Computed values

We ran HSE06 on neutral V_Se in a sheet of HfSeHBr (supercell size: 36 atoms) and found that its theoretical largest Eg near the Fermi energy is 1.523 eV and its theoretical electronic gap between occupied and empty levels is 1.523 eV.
When neutral In_Ag in Zr5AgIn3 intermetallic (P63/mcm) (supercell size: 36 atoms) is calculated with HSE06, the DOS near EF (about ±0.4 eV) is 0.688 states/eV per atom.
We ran r2SCAN on neutral Ti_Mo (site 2 of 4) in a sheet of TiMo4S8Se2 (supercell size: 30 atoms) (remark: doubtful) and found that its workfunction is 5.64 eV.
We ran vdW-DF-C09 on the (11-20) facet of barium lanthanum nickel arsenide (BaLaNi2As2) (P-3m1) (thickness t = 4.1 Å) and found that its theoretical energy band gap is 0.00 eV.
When Nb6MoSn intermetallic (Pm-3) is calculated with r2SCAN+SOC, the DOS near EF (about ±0.4 eV) is 0.700 states/eV per atom.
When copper tantalum oxide (Cu3Ta2O8) (P-1) is calculated with HSE06 (remark: not the ground state), the VRH shear modulus G is 59.81 GPa, the polycrystalline Young's modulus (Hill) is 154.0 GPa, the maximum local spin moment is 0.765 μB, the Voigt-Reuss-Hill Poisson ratio ν_VRH is 0.288, the longitudinal sound speed in the polycrystalline material is 5.189 km/s and the polycrystalline shear wave velocity is 2.833 km/s.
When Co4Pt5Zn intermetallic (P4/mmm) is calculated with PBEsol, the cell parameter a is 2.690 angstrom and the c lattice constant is 18.19 angstrom.
When Na substituting for Li in LiWF6 (Fm-3m) (1 in 4) is calculated with HISS (remark: doubtful: the average over energy may be far from the value at the Fermi level itself, and can even change the other way), the DOS near EF (about ±0.4 eV) is 0.350 states/eV per atom.
We ran LDA on a neutral F interstitial in CsHgBiF6 (P312) (27-atom cell) and found that its total spin magnetic moment of the cell is 1 μB and its maximum local spin moment is 0.198 μB.
When the (101) facet of RhPd4Zn5 intermetallic (P4/mmm) (thickness t = 5.9 Å) is calculated with PBEsol, the workfunction is 4.39 eV.
When Ca_Ba (site 2 of 2) in barium iron tin oxide (Ba3FeSn2O9) (P-3m1) (1 in every 9 substituted) is calculated with PBEsol, the DOS near EF (about ±0.4 eV) is 0.169 states/eV per atom, the spin polarization around the Fermi energy is 5.29 %, the total spin magnetic moment of the cell is 12 μB and the maximum local spin moment is 3.101 μB.
We ran PBEsol+D3 on neutral V_Ga (site 2 of 3) in indium gallium aluminum antimonide (InGa3Al2Sb6) (C2) (supercell size: 36 atoms) and found that its theoretical largest Eg near the Fermi energy is 0.260 eV and its theoretical electronic gap between occupied and empty levels is 0.000 eV.